Simulation summary

Compound  Space group  experiment  Theory  Result
C7H10FN3O3S  P-1  -  r2SCAN+rVV10 shifted to the HSE06 gap  absorption threshold for vertical transitions at α = 1 μm⁻¹ 4.95 eV; calculated absorption threshold measured from the band-gap energy 0.12 eV; absorption threshold for vertical transitions at α = 10 μm⁻¹ 5.13 eV; direct absorption coefficient at 589 nm 0.00 per μm; theoretical maximum power conversion efficiency of a 0.5 μm thick solar cell from direct absorption 0.0 %
MnV3Ta2  P63/mmc  -  r2SCAN  intensity reflection coefficient at 450 nm 61 %; intensity reflection coefficient at 550 nm 61 %; intensity reflection coefficient at 633 nm 61 %; intensity reflection coefficient at 650 nm 61 %
Cr3Si-type Nb3Sb  -  -  r2SCAN  volume-normalized absorption cross section of a small nanosphere in water (400–700 nm) 9.9 μm²/μm³; volume-normalized absorption cross section of a small nanosphere in water (700–1350 nm) 3.6 μm²/μm³
Cu2Co15Y2  R-3m  -  r2SCAN  average volume of yttrium atoms by Bader partitioning 14.2 Å³; average volume of cobalt atoms by Bader partitioning 12.7 Å³; average volume of copper atoms by Bader partitioning 11.8 Å³
Al2InBiSe6  C2/c  -  r2SCAN+rVV10 shifted to the HSE06 gap  refractive index (589 nm, 16° from c) 3.27; refractive index for 589 nm light polarised parallel to the b-axis 3.36; refractive index at 589 nm for light polarized at 27° to a 3.69
Al3AgSc4  Pmmm  -  r2SCAN  shear elastic modulus 40.4 GPa; E 104 GPa; lateral contraction ratio ν 0.29; crystal density 3.92 g cm⁻³; K 83.0 GPa; universal anisotropy factor A_U 5.0
AuAgSr  P-6m2  -  r2SCAN  worst-axis ρ_0λ 26.7 ×10⁻¹⁶ Ω m²
barium metatantalate  Pmma  -  r2SCAN shifted to the HSE06 gap  absorption threshold for vertical transitions at α = 1 μm⁻¹ 4.67 eV; calculated absorption threshold measured from the band-gap energy 0.61 eV; absorption threshold for vertical transitions at α = 10 μm⁻¹ 4.95 eV; direct absorption coefficient at 589 nm 0.00 per μm; theoretical maximum power conversion efficiency of a 0.5 μm thick solar cell from direct absorption 0.0 %
CuCr2(P2O7)2  P21/c  -  r2SCAN+U  elastic stiffness C11 168 GPa; elastic stiffness C12 54.4 GPa; elastic stiffness C13 20.2 GPa; elastic stiffness C22 128 GPa; elastic stiffness C23 10.0 GPa; elastic stiffness C33 181 GPa
Sn2Au3Y2  R-3m  -  r2SCAN  calculated energy gap 0.00 eV
CoIr2Al3  P4/mmm  -  r2SCAN  Co 3d partial density of states at the Fermi level per eV per Co atom 0.29; Ir 5d partial density of states at the Fermi level per eV per Ir atom 0.14; Al 3p partial density of states at the Fermi level per eV per Al atom 0.084
SnZnTi6  Pm-3  -  r2SCAN  cell volume per atom 17.1 Å³ per atom
ZrMgBi2O6  R3  -  r2SCAN  abs(C_Q) for Zr 27.1 MHz; max. NQR freq. (Zr) 8.14 MHz
NiSn(PO4)2  P21/m  -  HSE06  calculated energy gap 4.57 eV
Ni5As4  C2/m  -  r2SCAN  Re ε_r at 633 nm wavelength -7.2; dielectric loss factor ε″ at 633 nm wavelength 17
Cu2CoF6  C2/m  -  r2SCAN+U  elastic stiffness C11 74.4 GPa; elastic stiffness C12 34.2 GPa; elastic stiffness C13 42.8 GPa; elastic stiffness C22 243 GPa; elastic stiffness C23 45.9 GPa; elastic stiffness C33 105 GPa
PdZrLi  P4/nmm  -  r2SCAN  position of the reflectivity dip 600 nm; dip reflectance 51 %
Bi4Au3MgBa2  P-4m2  -  r2SCAN+rVV10  intensity reflection coefficient at 450 nm 50 %; intensity reflection coefficient at 550 nm 46 %; intensity reflection coefficient at 633 nm 48 %; intensity reflection coefficient at 650 nm 48 %
SnCuNaS3  P21/m  -  r2SCAN  calculated energy gap 0.21 eV
LuNaP2S6  P-1  -  r2SCAN  shortest P–S distance 2.01 Å; shortest Lu–S distance 2.72 Å; shortest Na–S distance 2.89 Å
VCsBr3  P63/mmc  -  HSE06  calculated energy gap 4.09 eV
Ni2CoSc3  P4/mmm  -  r2SCAN  abs(C_Q) for Ni 1.44 MHz; max. NQR freq. (Ni) 0.718 MHz
Rh5Sc2SiB2  P4/mbm  -  r2SCAN  L* 75; CIELAB a* -4; CIELAB b* 4; chroma (C*_ab) 6
C26H20MnN10O4S2  P-1  -  r2SCAN+rVV10  abs(C_Q) for S 34.1 MHz; max. NQR freq. (S) 17.1 MHz
AlNi4Y4  C2/m  -  r2SCAN  cell volume per atom 19.4 Å³ per atom
Y4Al3Sn  Pmm2  -  r2SCAN  plasma energy 2.55 eV; root-mean-square Fermi velocity 3.43 ×10⁵ m/s; ρ·λ 28.0 ×10⁻¹⁶ Ω m²; lowest plasma frequency ω_p 1.67 eV; plasma frequency along the direction where it is highest 3.42 eV; resistivity–mean free path product along the best axis 16.4 ×10⁻¹⁶ Ω m²
NiHfB4  Pbam  -  r2SCAN  average volume of hafnium atoms by Bader partitioning 11.3 Å³; average volume of nickel atoms by Bader partitioning 9.2 Å³; average volume of boron atoms by Bader partitioning 7.9 Å³
CoMn2Cr  P4/mmm  -  r2SCAN  shear elastic modulus 97.2 GPa; E 230 GPa; lateral contraction ratio ν 0.18; crystal density 7.28 g cm⁻³; K 119 GPa; universal anisotropy factor A_U 0.30
AmYbO4  R-3m  -  r2SCAN  per-atom electron population of the occupied Yb(5d) states 1.1; mean energy of the filled ytterbium 5d states measured from the Fermi level -3.62 eV; per-atom electron population of the occupied Yb(4f) states 13.1; mean energy of the filled ytterbium 4f states measured from the Fermi level -1.82 eV; per-atom electron population of the occupied Am(6d) states 1.3; mean energy of the filled americium 6d states measured from the Fermi level -4.26 eV
MgNi2O4  Pnma  -  HSE06  calculated energy gap 0.00 eV
U3InCs3S8  R-3m  -  r2SCAN+rVV10  DOS(E_F) (with SOC) 0.27 per eV per atom
MgSO4  Pmn21  MgSO4 (orthorhombic): density 2.908 g/cm³ (calculated from unit cell, X-ray); MgSO4 (phase not stated): cohesive energy 2708.1 kJ/mol (enthalpy of atomisation at 298 K)  r2SCAN  distance to the convex hull 27 meV/atom; cohesive energy 4.77 eV/atom; crystal density 3.11 g cm⁻³